Calculated properties

RuIr$_3$ [Pmmm, No. 47] | r²SCAN | density of states within about 0.2 eV of the Fermi level: 0.833 states/eV per atom | mean Fermi velocity: 6.194 10⁵ m/s | Drude plasma energy (mean over directions): 9.798 eV | resistivity times mean free path, ρλ (mean over directions): 4.120 10⁻¹⁶ Ω m²
Sr$_2$CuO$_3$ [Immm, No. 71], +1% (010) biaxial strain | r²SCAN | density of states within about 0.2 eV of the Fermi level: 0.118 states/eV per atom | energy relative to the unstrained cell: 1.801 meV/atom | mean in-plane stress, positive in tension: 1.960 GPa
Au$_2$AgCu [Immm, No. 71] | DFT-LDA | density of states within about 0.2 eV of the Fermi level: 0.260 states/eV per atom | mean Fermi velocity: 11.11 10⁵ m/s
L12 CrPd$_3$, under +6.75% shear between [110] and [001] | HSEsol (remark: not the ground state) | density of states within about 0.2 eV of the Fermi level: 0.629 states/eV per atom | spin polarisation near the Fermi level: 41.91 % | largest spin moment on one atom: 3.589 μB | energy relative to the unstrained cell: -1.687 meV/atom | shear stress: 5.867 GPa
Sc3NiCu2 [Cmmm] | HSE | density of states within about 0.2 eV of the Fermi level: 0.497 states/eV per atom | shear modulus (Hill average): 45.15 GPa | Young's modulus (Hill average): 117.2 GPa | Poisson's ratio (Hill average): 0.297 | longitudinal speed of sound in a polycrystal: 5.444 km/s | transverse speed of sound in a polycrystal: 2.924 km/s
ZrV$_2$C$_2$ [Immm, No. 71], lattice fixed to that of TiV$_2$C$_2$ | HSE | density of states within about 0.2 eV of the Fermi level: 0.276 states/eV per atom
ordered Hf$_{0.5}$Ti$_{0.5}$Ru [Fm-3m, No. 225], +1.2% (001) biaxial strain | mBEEF | density of states within about 0.2 eV of the Fermi level: 0.200 states/eV per atom | energy relative to the unstrained cell: 5.427 meV/atom | mean in-plane stress, positive in tension: 5.489 GPa
Co$_2$PdPt$_5$ [I4/mmm, No. 139], uniaxial [001] strain of +1.2% | GGA-PBEsol | density of states within about 0.2 eV of the Fermi level: 1.377 states/eV per atom | spin polarisation near the Fermi level: -46.97 % | largest spin moment on one atom: 1.949 μB | uniaxial stress, positive in tension: 2.601 GPa
Y$_3$Sc$_3$CuSi$_2$ [P-62m, No. 189] | DFT-LDA (remark: doubtful: the average over energy may be far from the value at the Fermi level itself, and can even change the other way) | density of states within about 0.2 eV of the Fermi level: 1.543 states/eV per atom
MgY$_3$N [Pm-3m, No. 221], +1.5% (001) biaxial strain | GGA-PBEsol (remark: doubtful: the average over energy may be far from the value at the Fermi level itself, and can even change the other way) | density of states within about 0.2 eV of the Fermi level: 1.050 states/eV per atom
PdIn [P6$_3$/mmc, No. 194], lattice fixed to that of AuIn | WC | density of states within about 0.2 eV of the Fermi level: 0.373 states/eV per atom | mean Fermi velocity: 8.499 10⁵ m/s
Zn$_2$CdAl$_2$ [I4/mmm, No. 139] | HISS | density of states within about 0.2 eV of the Fermi level: 0.249 states/eV per atom
RuSn2 [I4/mcm], -0.8% biaxial strain in the (100) plane | HSE | density of states within about 0.2 eV of the Fermi level: 0.459 states/eV per atom | energy relative to the unstrained cell: 2.131 meV/atom | mean in-plane stress, positive in tension: -2.170 GPa
ordered Hf$_{0.5}$Ti$_{0.5}$Zn [P4mm, No. 99] | GGA-PBEsol | density of states within about 0.2 eV of the Fermi level: 0.739 states/eV per atom | mean Fermi velocity: 3.176 10⁵ m/s | shear modulus (Hill average): 56.43 GPa | Young's modulus (Hill average): 145.1 GPa | elastic constant C11: 178.5 GPa | elastic constant C12: 60.31 GPa
YHfAs [P4/nmm] | optB88-vdW | density of states within about 0.2 eV of the Fermi level: 0.782 states/eV per atom
La2InGa3Al4 [Amm2], +1.6% uniaxial strain along [001] | GGA-PBEsol | density of states within about 0.2 eV of the Fermi level: 0.493 states/eV per atom | energy relative to the unstrained cell: 1.003 meV/atom | uniaxial stress, positive in tension: 0.840 GPa
TaRuAl [P-62m, No. 189] | DFT-LDA | density of states within about 0.2 eV of the Fermi level: 0.537 states/eV per atom
CoCrF6 [R-3], on the lattice of CoWF6 | MVS | density of states within about 0.2 eV of the Fermi level: 1.485 states/eV per atom | spin polarisation near the Fermi level: -18.14 % | largest spin moment on one atom: 3.205 μB
Mo$_3$Al$_5$ [Cmmm, No. 65], lattice fixed to that of Ta$_3$Al$_5$ | r²SCAN | density of states within about 0.2 eV of the Fermi level: 0.738 states/eV per atom
Ni$_5$Sb [Cmmm, No. 65] | r²SCAN-L | density of states within about 0.2 eV of the Fermi level: 1.263 states/eV per atom
2H-NbSe$_2$ [P6$_3$/mmc, No. 194], under +4.5% shear between [1-100] and [0001] | r²SCAN+D3(BJ) | density of states within about 0.2 eV of the Fermi level: 0.925 states/eV per atom | energy relative to the unstrained cell: 0.941 meV/atom | shear stress: 0.251 GPa
VCo$_2$Zn [P4/mmm, No. 123], under +1.5% shear between [110] and [001] | r²SCAN | density of states within about 0.2 eV of the Fermi level: 1.056 states/eV per atom | mean Fermi velocity: 1.813 10⁵ m/s | energy relative to the unstrained cell: 0.722 meV/atom | shear stress: 1.355 GPa
Ti$_6$Ga$_2$C [P4/mmm, No. 123], uniaxial [001] strain of -1% | LDA (VWN) | density of states within about 0.2 eV of the Fermi level: 1.067 states/eV per atom
Ca$_2$NiPtIn$_4$ [Amm2, No. 38] | DFT-LDA | density of states within about 0.2 eV of the Fermi level: 0.424 states/eV per atom
Ga4PAsSb2 [R3m] | r²SCAN+rVV10 | density of states within about 0.2 eV of the Fermi level: 0.020 states/eV per atom
BaPdZn$_2$ [R-3m, No. 166], +1.2% (0001) biaxial strain | DFT-LDA | density of states within about 0.2 eV of the Fermi level: 0.589 states/eV per atom | mean Fermi velocity: 5.019 10⁵ m/s | energy relative to the unstrained cell: 3.129 meV/atom | mean in-plane stress, positive in tension: 1.909 GPa
NbSiP [P4/nmm] | r²SCAN+SOC | density of states within about 0.2 eV of the Fermi level: 0.224 states/eV per atom
InAl$_2$SbAs$_2$ [Immm, No. 71] | PBEsol+SOC | density of states within about 0.2 eV of the Fermi level: 0.461 states/eV per atom
C40 VSi2 [P6222], -1% biaxial strain in the (11-20) plane | SCAN | density of states within about 0.2 eV of the Fermi level: 0.524 states/eV per atom | energy relative to the unstrained cell: 4.306 meV/atom | mean in-plane stress, positive in tension: -5.372 GPa
TiMoAl2 [Imm2] | WC | density of states within about 0.2 eV of the Fermi level: 0.728 states/eV per atom | mean Fermi velocity: 2.578 10⁵ m/s
Nb$_2$Pd$_3$ [Immm, No. 71], uniaxial [010] strain of +1.5% | OFR2 | density of states within about 0.2 eV of the Fermi level: 0.732 states/eV per atom
MgMnSi [P4/nmm, No. 129] | r²SCAN+D3(BJ) (remark: not the ground state) | density of states within about 0.2 eV of the Fermi level: 0.503 states/eV per atom | spin polarisation near the Fermi level: -26.66 % | largest spin moment on one atom: 2.545 μB